Calculations on Cs2AlH4F in P4/mmm with MGGAC yield a hole mass (harmonic mean over directions) of 1.155 m_e.
With GGA-PBEsol, we obtain for Al3GaSb4O16 in C2 a hole mass (harmonic mean over directions) of 2.290 m_e and an energy of mixing from GaSbO4 and AlSbO4 in the Pnc2 structure of 1.140 meV/atom.
With GGA-PBEsol, we obtain for triclinic HfZrGe$_2$O$_8$ in P-1 a hole mass (harmonic mean over directions) of 1.847 m_e and an energy of mixing from ZrGeO4 and HfGeO4 in the P21/c structure of 0.572 meV/atom.
Calculations on BaBrI in P-62m with GGA-PBEsol yield a hole mass (harmonic mean over directions) of 0.703 m_e, a shear modulus (Hill average) of 14.25 GPa, a Young's modulus (Hill average) of 36.83 GPa, an elastic constant C11 of 47.71 GPa, an elastic constant C12 of 19.53 GPa and an elastic constant C13 of 22.64 GPa.
Calculations on Zn5Cd3S2Se4Te2 in Cm with LDA (remark: doubtful: the gap is so narrow that the bands may be inverted) yield a hole mass (harmonic mean over directions) of 0.128 m_e.
With r²SCAN, we obtain for a 2D form of monoclinic PdP$_2$S$_6$ in C2 (3 monolayers) a hole mass (harmonic mean over directions) of 0.669 m_e.
Calculations on rhombohedral FrNa$_2$Li$_3$P$_2$ in R-3m with GGA-PBEsol yield a hole mass (harmonic mean over directions) of 0.753 m_e.
With EV93, we obtain for rhombohedral Sn$_2$BiSbSe$_6$ in R3 (remark: doubtful: the gap is so narrow that the bands may be inverted) a hole mass (harmonic mean over directions) of 0.242 m_e.
Calculations on Sr8Te3SeH8 in C2/m with r²SCAN (remark: doubtful) yield a hole mass (harmonic mean over directions) of 0.675 m_e.
Calculations on tetragonal FrLiPo in P4/nmm with r²SCAN yield a hole mass (harmonic mean over directions) of 0.671 m_e.
With GGA-PBEsol, we obtain for monoclinic Pb$_4$Cd$_3$TeS$_2$Se$_4$ in Cm a hole mass (harmonic mean over directions) of 0.270 m_e.
With r²SCAN, we obtain for Bi4SiGeO10 in Cm a hole mass (harmonic mean over directions) of 1.427 m_e, a median energy of the optical transitions of 7.413 eV and an energy of mixing from Bi2SiO5 and Bi2GeO5 in the Cmc21 structure of 3.134 meV/atom.